formula  space group  system  method  remark  result
beta-Ga2O3  C2/m  Ir_{Ga} defect, 6-fold O-coordinated Ga site, mean distance 2.00 Å, total magnetic moment 2 μB for q = +2 and 1 μB for q = +1  r2SCAN meta-GGA  the host also self-traps holes; such energies were too low in their lab check  vertical photoionization energy for hole emission from charge state +2 1.20 eV
monoclinic HfO2  -  Ti_{Hf}–H_{i} pair, net magnetization 1 μB (q = 0), 0 μB (q = -1), metastable geometry for q = 0  DD-r²SCAN  one charge is never the lowest (negative U); a lower electronic state was found; such values missed their lab check  Franck-Condon photoionization energy for electron release from charge -1 5.07 eV
HfZrO4  Pc  C on O's site next to interstitial H, on the O site with 1 Hf + 2 Zr neighbours at a mean 2.11 Å, net spin 0 μB at charge +1 and 1 μB at charge 0  HISS  a lower electronic state was found; one charge is never the lowest (negative U); such values missed their lab check  Franck-Condon photoionization energy for electron release from charge 0 5.45 eV
cubic Y2O3  Ia-3  Ge_{Y} defect, 6-fold O-coordinated Y site, mean distance 2.28 Å, total magnetic moment 1 μB for q = -2 and 0 μB for q = -3  HISS  such values missed their lab check  Franck-Condon photoionization energy for electron release from charge -3 1.40 eV